First-principles data

compound, system, functional, remark, result
amorphous SiO₂ with 4.1 OH/nm², "reaction benzaldehyde → C7H6O* (in which the surface's O-Si bond parts), supercell area 1.45 nm², p_gas = 10 Pa", transition-state theory on ωB97M-V//r2SCAN+rVV10, r2SCAN+rVV10 missed its lab check on sticking probabilities; one patch of a glass that a learned potential made; the slab has a lower form, "Arrhenius activation energy Ea with the adsorbed state as initial state, T = 250 °C 2.07 eV; decadic logarithm of the rate coefficient in s⁻¹ for reaction out of the adsorbed state at 250 °C -7.5; log10(k_rev/s⁻¹) at 250 °C -7.6; log10 of the reactive sticking coefficient at 250 °C -14.4"
amorphous Si3N4 with 4.3 NH2 and 4.3 NH per nm², "reaction [C4H10N]H* + RuO4 → [C4H10N]ORuO2(OH)* at a full inhibitor layer of butylamine (bound by BuNH2 → C4H11N*; 1.7 per nm²), less one molecule per cell,, 1.16 nm² cell, gas at 10 Pa", transition-state theory on optB88-vdW//r2SCAN+rVV10, "not checked against measurements; a higher saddle may lie on the way; a lower path may exist; an unconfirmed saddle; its edge-sharing tetrahedra may be unusually reactive; one patch of a glass that a learned potential made; the adsorbed precursor is ionized, so this holds only at about one per cell; the slab has a lower form; with estimated vibrations", "Arrhenius activation energy Ea with the adsorbed state as initial state, T = 250 °C 0.96 eV; decadic logarithm of the rate coefficient in s⁻¹ for reaction out of the adsorbed state at 250 °C 1.9"